Simulation summary

HISS+SOC run on Ba2HgPSb [P21/m], (010) surface, 11.7 Å film finished: E_vac − E_VBM = 4.01 eV
DFT (LDA) run on Zr4Ni8AlGaSb2 [C2/m] finished: near-Fermi-level density of states (DOS, window half-width ≈ 0.4 eV) = 0.563 states/eV per atom
DFT-HSE06 run on cubic TiNb3 [Fm-3m] (remark: doubtful: it includes the strain energy of another functional's geometry) finished: formation energy = 0.08 eV atom⁻¹
GAM run on orthorhombic ScCuB(100) slab [Cmcm], 5.1 Å thin film (remark: doubtful: it includes the strain energy of another functional's geometry) finished: E_surf = 2.19 J/m^2
MACE-MPA-0 (machine-learned potential) run on Cr5Ir4 [I4/mmm] finished: formation energy = -0.06 eV atom⁻¹
DFT-r2SCAN run on monoclinic rubidium lithium molybdate [Cc], Cd atom occupying a Li lattice site (Cd_Li), 1 out of 4 finished: ΔE_sub = 4.06 eV
DFT-r2SCAN run on rhombohedral NiGeO3(11-20) slab [R-3], 9.9 Å thin film finished: E_surf = 1.66 J/m^2
DFT-PBEsol run on cubic Sc2RhZn [Fm-3m], neutral Zn-on-Sc antisite (Zn_Sc), 32-atom simulation cell, with respect to the elemental phases finished: E_form = 0.97 eV